{"compound": "elementary step cyclo[C(C(C)(CH3))CHCHC(CH)CHCH]* + O* -> cyclo[C(C(C)(CH3))CHCHC(C)CHCH]* + OH* on the Ru(10-11) surface", "method": "RPBE//rev-vdW-DF2", "activation energy relative to the separately adsorbed reactants [eV]": 1.31}